First-principles data

With r²SCAN, we obtain for NbW$_2$Al$_6$ [C222, No. 21] a reflectance at 589 nm of 50.64 %, a refractive index at 589 nm of 2.444, an extinction coefficient at 589 nm of 2.818, a refractive index at 193 nm of 2.185 and an extinction coefficient at 193 nm of 3.175.
With SCAN, we obtain for Mg3YTe4 [Cmmm] a reflectance at 589 nm of 19.34 %, a refractive index at 589 nm of 2.549, an extinction coefficient at 589 nm of 0.214, a refractive index at 193 nm of 1.380 and an extinction coefficient at 193 nm of 2.371.
With r²SCAN, we obtain for Ga4AlN2As3 [R3m] (at 10 GPa) a reflectance at 589 nm of 24.90 %, a refractive index at 589 nm of 2.986, an extinction coefficient at 589 nm of 0.133, a refractive index at 193 nm of 1.893 and an extinction coefficient at 193 nm of 2.786.
Calculations on Hf$_2$VPb [P4/mmm, No. 123] with r²SCAN yield a reflectance at 589 nm of 47.42 %, a refractive index at 193 nm of 1.134 and an extinction coefficient at 193 nm of 2.282.
With PBEsol, we obtain for Rb2In2PbSn [P4mm] (remark: doubtful) a reflectance at 589 nm of 44.06 % and an extinction coefficient at 589 nm of 2.182.
Calculations on CdGaSiN$_3$ [Cc, No. 9] (on the lattice of ZnGaSiN3) with HSE06+BSE yield a reflectance at 589 nm of 16.03 % and a refractive index at 589 nm of 2.335.
With HSE06+BSE, we obtain for cubic PbZrO3 [Pm-3m] a reflectance at 589 nm of 20.97 % and a refractive index at 589 nm of 2.689. When PbZrO3 (Pbam) is measured, the refractive index is 2.18 (at 589 nm, middle principal value).
Calculations on MnO [P6$_3$mc, No. 186] (on the lattice of CdO) with PBEsol yield a reflectance at 589 nm of 12.32 %, a refractive index at 589 nm of 1.977, an extinction coefficient at 589 nm of 0.396, a refractive index at 193 nm of 1.421 and an extinction coefficient at 193 nm of 1.747. When unstrained MnO (manganosite, Fm-3m) is measured, the refractive index is 2.23.